1. ferroelectric orthorhombic hafnia, Niᵢ diffusion, path: the lowest for long-range travel along one line, charge +2: r²SCAN (remark: the supercell may bias an open shell's anisotropy; a doubtful electronic state; it may have changed its form; not checked against measurements) migration energy at -2% biaxial strain in the (001) plane 2.301 eV
2. wurtzite gallium nitride in P6₃mc, hexagonal, Tiᵢ diffusion, path: the lowest for long-range travel within one plane, charge +2: r²SCAN (remark: a change of spin could lower the barrier; the supercell may bias an open shell's anisotropy; a doubtful electronic state; it may have changed its form; not checked against measurements) migration energy at -2% biaxial strain in the (001) plane 2.071 eV